Calculated properties

- Ba2SrCaS4 [P2/m]: r2SCAN+rVV10 lattice vibrational free energy at 50 K 28 meV atom⁻¹, lattice vibrational free energy at 100 K 24 meV atom⁻¹, lattice vibrational free energy at 200 K 4 meV atom⁻¹, lattice vibrational free energy at 298 K -27 meV atom⁻¹, lattice vibrational free energy at 600 K -166 meV atom⁻¹, lattice vibrational free energy at 1000 K -410 meV atom⁻¹
- Nb2Co2GaBi [I-42d], electron carriers: r2SCAN + SOC (remark: The undoped crystal's own electrons and holes change the coefficient by 10 μV/K or more up to 10¹⁹ per cm³ at 900 K, and the second set's often at heavier doping and lower temperature too. Those values hang on the gap, and on giving electrons and holes the same relaxation time. HSE06 gives these bands a gap of 1.25 eV) S (300 K, doping 1e+18 cm⁻³) -647 uV/K, S (300 K, doping 1e+19 cm⁻³) -450 uV/K, S (300 K, doping 1e+20 cm⁻³) -261 uV/K, S (300 K, doping 1e+21 cm⁻³) -101 uV/K
- CuZn2GaTe4 [I-42m]: r2SCAN + SOC (remark: The undoped crystal's own electrons and holes change the coefficient by 10 μV/K or more up to 10¹⁸ per cm³ at 900 K, and the second set's often at heavier doping and lower temperature too. Those values hang on the gap, and on giving electrons and holes the same relaxation time. r2SCAN usually makes a gap too narrow. HSE06 gives these bands a gap of 1.54 eV) S (undoped, 600 K) -279 uV/K, S (undoped, 900 K) -154 uV/K
- inverse spinel zinc orthostannate [P4_122]: r²SCAN highest linear electro-optical (Pockels) coefficient 0.05 pm/V, maximum electro-optic figure of merit n³r 0.45 pm/V, maximum electro-optic figure of merit n³r/ε (ε along the field) 0.04 pm/V
- CuBSeS [Cc], at 300 kelvin: r²SCAN phonon frequency below which 50% of the heat is carried for a grain size of 100 nm 66 1/cm, phonon frequency below which 90% of the heat is carried for a grain size of 100 nm 206 1/cm
- MgZnCoF6 [P-31c]: r2SCAN+U (remark: without LO-TO splitting) maximum zone-center phonon frequency (no LO-TO splitting) 521 1/cm
- YAl3N4 [Cm]: r²SCAN elastic stiffness constant C44 47.2 GPa, elastic stiffness constant C55 43.6 GPa, elastic stiffness constant C66 75.6 GPa, elastic stiffness constant C15 -6.4 GPa, elastic stiffness constant C25 -1.7 GPa, elastic stiffness constant C35 -0.7 GPa
- AuSiF6 [P-1]: r2SCAN+rVV10 (remark: without LO-TO splitting) maximum zone-center phonon frequency (no LO-TO splitting) 849 1/cm
- stannite copper cadmium germanium sulfide, at 300 kelvin: r²SCAN κ_ph ∥ a 5.5 W/m·K, lattice contribution to the b-axis thermal conductivity 5.5 W/m·K, lattice thermal conductivity along [001] 4.1 W/m·K
- Y3Ga3Cr2O12 [Ia-3d]: r2SCAN+U mean Y on-site force constant 212 N/m, mean Ga on-site force constant 379 N/m, mean Cr on-site force constant 365 N/m, mean O on-site force constant 227 N/m
- chromium niobate [C2/m], at 300 kelvin: r2SCAN+U intragranular κ_lat along the a axis (grain size 100 nm) 8.8 W/m·K, lattice thermal conductivity along the b axis within a single 100 nm grain 16 W/m·K, κ_L ∥ c (within one 100 nm grain) 8.9 W/m·K
- BaSrZrSnO6 [F-43m]: r²SCAN (remark: has imaginary modes; without LO-TO splitting) maximum zone-center phonon frequency (no LO-TO splitting) 807 1/cm
- ZnTiN2 [Pna21], at 600 K: r²SCAN median phonon MFP for thermal transport 80 nm, median group velocity v_g of the heat carriers 3.4 km s⁻¹, median τ of heat-carrying phonons 20 ps
- MnPtTeO6 [P-31c]: r2SCAN+U and HSE06 highest polar LO phonon frequency 684 1/cm
- CuMg(SeO3)2 [C2/m]: r²SCAN c_V(298 K) 0.549 kJ/(kg K)
- KCO2N3 [P2_1/c]: r²SCAN r.m.s. amplitude of vibration of potassium parallel to the a axis at 298 K 0.144 Å, r.m.s. amplitude of vibration of potassium parallel to the b axis at 298 K 0.180 Å, u_rms,∥c(K, 298 K) 0.180 Å, r.m.s. amplitude of vibration of carbon parallel to the a axis at 298 K 0.150 Å, r.m.s. amplitude of vibration of carbon parallel to the b axis at 298 K 0.173 Å, u_rms,∥c(C, 298 K) 0.159 Å